Calculated properties

alpha-Al2O3, Ca(Al)-N(O) pair, charge -1, spin 1/2, about C1 symmetry, nucleus: Ca with 5 O at 2.07 to 2.29 Å and 1 N at 2.31 Å, part of the defect, 2.31 Å from the atom with the most spin
functional: HSE06 hybrid DFT
quadrupole coupling eQVzz/h of ⁴³Ca: -4.43 MHz
field-gradient asymmetry η: 0.25
net spin on the atom (in its Voronoi cell): 0.028 electrons
net s spin on the atom (in its PAW sphere): 0.007 electrons
net p spin on the atom (in its PAW sphere): 0.007 electrons
net d spin on the atom (in its PAW sphere): 0.013 electrons

wurtzite AlN (P63mc), Ca on Al's site next to Zn on Al's site, charge +1, spin 3/2, about Cs symmetry, nucleus: Ca with 5 N at 2.19 to 2.74 Å, part of the defect, 2.22 Å from the atom with the most spin
functional: HSE06 hybrid DFT
remark: a state with opposed spins is lower; the ground state is unsure
quadrupole coupling eQVzz/h of ⁴³Ca: 3.56 MHz
field-gradient asymmetry η: 0.70
net spin on the atom (in its Voronoi cell): 0.126 electrons
net s spin on the atom (in its PAW sphere): 0.025 electrons
net p spin on the atom (in its PAW sphere): 0.025 electrons
net d spin on the atom (in its PAW sphere): 0.088 electrons

wurtzite GaN, Ca(Ga)-Sn(Ga) pair, charge +1, spin 1/2, about C1 symmetry, nucleus: Ca with 5 N at 2.19 to 2.96 Å, part of the defect, 2.24 Å from the atom with the most spin
functional: r²SCAN on HSE06 geometries
quadrupole coupling eQVzz/h of ⁴³Ca: -2.21 MHz
net spin on the atom (in its Voronoi cell): 0.038 electrons